{"compound": "C6H6 adlayer on Si-terminated C54-TiSi2(111)", "system": "surface cell area 1.82 nm²", "method": "rev-vdW-DF2", "remark": "not checked against measurements; a forced packing, past saturation", "mean adsorption energy per adsorbate (negative if bound) (4.4 per nm²) [eV]": 1.13}
{"compound": "NO/Mo(111)", "system": "surface cell area 1.2 nm²", "method": "r²SCAN+rVV10//rev-vdW-DF2", "remark": "the surface itself rearranges", "mean adsorption energy per adsorbate (negative if bound) (15.8 per nm²) [eV]": -2.66}
{"compound": "adsorbed layer of Zn atoms on Ir(111)", "system": "surface cell area 1.03 nm²", "method": "optB88-vdW//rev-vdW-DF2", "remark": "not checked against measurements; lies above a mixture of thinner and denser layers in rev-vdW-DF2", "mean adsorption energy per adsorbate (negative if bound) (3.9 per nm²) [eV]": -1.70, "mean adsorption energy per adsorbate (negative if bound) (5.8 per nm²) [eV]": -1.75, "mean adsorption energy per adsorbate (negative if bound) (7.8 per nm²) [eV]": -1.75, "mean adsorption energy per adsorbate (negative if bound) (9.7 per nm²) [eV]": -1.78, "mean adsorption energy per adsorbate (negative if bound) (11.6 per nm²) [eV]": -1.78, "mean adsorption energy per adsorbate (negative if bound) (13.6 per nm²) [eV]": -1.81}
{"compound": "adsorbed NH3 on the Al/Sc-terminated (111) surface of Al3Sc", "system": "surface cell area 1.16 nm²", "method": "r²SCAN+rVV10//rev-vdW-DF2", "remark": "not checked against measurements; at best metastable in rev-vdW-DF2; a forced packing, past saturation", "mean adsorption energy per adsorbate (negative if bound) (6.0 per nm²) [eV]": -0.49}
{"compound": "adlayer of cymene on Ru(10-11)", "system": "1.59 nm² cell, cymene: p-cymene", "method": "optB88-vdW//rev-vdW-DF2", "remark": "not checked against measurements; at best metastable in rev-vdW-DF2; a forced packing, past saturation", "mean adsorption energy per adsorbate (negative if bound) (3.2 per nm²) [eV]": -0.17, "mean adsorption energy per adsorbate (negative if bound) (3.8 per nm²) [eV]": 1.07}
{"compound": "PF3* adlayer on Ni–Si-terminated NiSi(010) (cell axes b < a < c)", "system": "surface cell area 1.16 nm²", "method": "RPBE//rev-vdW-DF2", "remark": "not checked against measurements; the surface itself rearranges; at best metastable in rev-vdW-DF2; a forced packing, past saturation", "mean adsorption energy per adsorbate (negative if bound) (6.9 per nm²) [eV]": 0.62}
{"compound": "adlayer of cod on Si-terminated PtSi(011) (axes b < a < c)", "system": "1.58 nm² cell, cod: 1,5-cyclooctadiene", "method": "optB88-vdW//rev-vdW-DF2", "remark": "not checked against measurements; lies above a mixture of thinner and denser layers in rev-vdW-DF2", "mean adsorption energy per adsorbate (negative if bound) (1.3 per nm²) [eV]": -2.00}
{"compound": "NO/Cu(111)", "system": "surface cell area 0.9 nm²", "method": "RPBE//rev-vdW-DF2", "mean adsorption energy per adsorbate (negative if bound) (1.1 per nm²) [eV]": -0.66, "mean adsorption energy per adsorbate (negative if bound) (4.4 per nm²) [eV]": -0.59, "mean adsorption energy per adsorbate (negative if bound) (6.7 per nm²) [eV]": -0.55, "mean adsorption energy per adsorbate (negative if bound) (8.9 per nm²) [eV]": -0.58, "mean adsorption energy per adsorbate (negative if bound) (11.1 per nm²) [eV]": -0.48, "mean adsorption energy per adsorbate (negative if bound) (13.3 per nm²) [eV]": -0.41}
{"compound": "adsorbed PF3 on the Al/Rh-terminated (110) surface of RhAl", "system": "surface cell area 1.01 nm²", "method": "rev-vdW-DF2", "remark": "not checked against measurements; a forced packing, past saturation", "mean adsorption energy per adsorbate (negative if bound) (6.9 per nm²) [eV]": -0.66, "mean adsorption energy per adsorbate (negative if bound) (7.9 per nm²) [eV]": 0.09}
{"compound": "an adlayer of PF3 on Si-terminated tetragonal MoSi2(112)", "system": "1.24 nm² cell", "method": "RPBE//rev-vdW-DF2", "remark": "not checked against measurements; the surface itself rearranges", "mean adsorption energy per adsorbate (negative if bound) (4.8 per nm²) [eV]": 0.29}
{"compound": "CO adlayer/ε-TaN(10-11) (N-terminated)", "system": "surface cell area 1.12 nm²", "method": "r²SCAN+rVV10//rev-vdW-DF2", "remark": "not checked against measurements; at best metastable in rev-vdW-DF2; lies above a mixture of thinner and denser layers in rev-vdW-DF2", "mean adsorption energy per adsorbate (negative if bound) (11.6 per nm²) [eV]": -1.13, "mean adsorption energy per adsorbate (negative if bound) (12.5 per nm²) [eV]": -1.04}
{"compound": "NH3 adlayer on the Al-terminated γ-TiAl(110) surface", "system": "surface cell area 1.37 nm²", "method": "r²SCAN+rVV10//rev-vdW-DF2", "remark": "not checked against measurements; the program warned about an electronic state; the slab's lower magnetic state isn't used", "mean adsorption energy per adsorbate (negative if bound) (6.6 per nm²) [eV]": -0.47}
{"compound": "an adlayer of C6H6 on W(110)", "system": "1.14 nm² cell", "method": "optB88-vdW//rev-vdW-DF2", "remark": "not checked against measurements", "mean adsorption energy per adsorbate (negative if bound) (0.9 per nm²) [eV]": -2.29, "mean adsorption energy per adsorbate (negative if bound) (1.8 per nm²) [eV]": -2.26, "mean adsorption energy per adsorbate (negative if bound) (2.6 per nm²) [eV]": -1.84, "mean adsorption energy per adsorbate (negative if bound) (3.5 per nm²) [eV]": -1.35}
{"compound": "an adlayer of CO on Rh(211)", "system": "1.07 nm² cell", "method": "r²SCAN+rVV10//rev-vdW-DF2", "remark": "the slab's lower magnetic state isn't used", "mean adsorption energy per adsorbate (negative if bound) (14.1 per nm²) [eV]": -1.83, "mean adsorption energy per adsorbate (negative if bound) (15.0 per nm²) [eV]": -1.70}
{"compound": "C6H6 adlayer on the Mo/N-terminated β-Mo2N(001) surface", "system": "surface cell area 1.62 nm²", "method": "r²SCAN+rVV10//rev-vdW-DF2", "remark": "not checked against measurements", "mean adsorption energy per adsorbate (negative if bound) (0.6 per nm²) [eV]": -2.88, "mean adsorption energy per adsorbate (negative if bound) (1.2 per nm²) [eV]": -2.89, "mean adsorption energy per adsorbate (negative if bound) (1.9 per nm²) [eV]": -2.90, "mean adsorption energy per adsorbate (negative if bound) (2.5 per nm²) [eV]": -2.44}
{"compound": "adlayer of chd on Ru/Si-terminated CsCl-type RuSi(110)", "system": "0.97 nm² cell, chd: 1,3-cyclohexadiene", "method": "RPBE//rev-vdW-DF2", "remark": "not checked against measurements; a forced packing, past saturation", "mean adsorption energy per adsorbate (negative if bound) (4.1 per nm²) [eV]": 1.34}
{"compound": "adsorbed CH3 on the Hf/N-terminated (100) surface of HfN", "system": "surface cell area 1.03 nm²", "method": "RPBE//rev-vdW-DF2", "remark": "not checked against measurements; the surface itself rearranges; at best metastable in rev-vdW-DF2; a forced packing, past saturation; the program warned about an electronic state", "mean adsorption energy per adsorbate (negative if bound) (13.6 per nm²) [eV]": -0.35}
{"compound": "CH3 adlayer on the Si-terminated HfSi(210) surface (b < c < a)", "system": "surface cell area 1.07 nm²", "method": "RPBE//rev-vdW-DF2", "remark": "not checked against measurements; the surface itself rearranges; at best metastable in rev-vdW-DF2; a forced packing, past saturation", "mean adsorption energy per adsorbate (negative if bound) (12.2 per nm²) [eV]": -0.75}
{"compound": "adsorbed NH3 on the Si/Ti-terminated (0001) surface of Ti5Si3", "system": "surface cell area 1.44 nm²", "method": "RPBE//rev-vdW-DF2", "remark": "not checked against measurements; a forced packing, past saturation; its magnetic state may differ from rev-vdW-DF2's; the program warned about an electronic state", "mean adsorption energy per adsorbate (negative if bound) (6.9 per nm²) [eV]": -0.28}
{"compound": "adsorbed CH3 on the Al/Ni-terminated (110) surface of NiAl", "system": "surface cell area 0.94 nm²", "method": "rev-vdW-DF2", "remark": "not checked against measurements; a forced packing, past saturation", "mean adsorption energy per adsorbate (negative if bound) (11.7 per nm²) [eV]": -1.34}
{"compound": "adsorbed CO on the Co/Si-terminated (110) surface of CoSi2", "system": "surface cell area 1.21 nm²", "method": "RPBE//rev-vdW-DF2", "remark": "not checked against measurements; the surface itself rearranges; a forced packing, past saturation", "mean adsorption energy per adsorbate (negative if bound) (13.2 per nm²) [eV]": -0.20}
{"compound": "an adlayer of NO on Co/Si-terminated CoSi(100)", "system": "1.17 nm² cell", "method": "r²SCAN+rVV10//rev-vdW-DF2", "remark": "not checked against measurements; lies above a mixture of thinner and denser layers in rev-vdW-DF2; the slab's lower magnetic state isn't used", "mean adsorption energy per adsorbate (negative if bound) (11.9 per nm²) [eV]": -1.50}
{"compound": "C2H4-covered Si-terminated IrSi(011) (cell axes b < a < c)", "system": "surface cell area 1.57 nm²", "method": "rev-vdW-DF2", "remark": "not checked against measurements; lies above a mixture of thinner and denser layers in rev-vdW-DF2", "mean adsorption energy per adsorbate (negative if bound) (1.9 per nm²) [eV]": -1.21, "mean adsorption energy per adsorbate (negative if bound) (2.5 per nm²) [eV]": -1.23, "mean adsorption energy per adsorbate (negative if bound) (3.8 per nm²) [eV]": -1.25}
{"compound": "an adlayer of cod on Pt(111)", "system": "1.69 nm² cell, cod: 1,5-cyclooctadiene", "method": "r²SCAN+rVV10//rev-vdW-DF2", "remark": "not checked against measurements", "mean adsorption energy per adsorbate (negative if bound) (0.6 per nm²) [eV]": -2.81, "mean adsorption energy per adsorbate (negative if bound) (1.2 per nm²) [eV]": -2.69, "mean adsorption energy per adsorbate (negative if bound) (1.8 per nm²) [eV]": -2.63, "mean adsorption energy per adsorbate (negative if bound) (3.0 per nm²) [eV]": -2.26}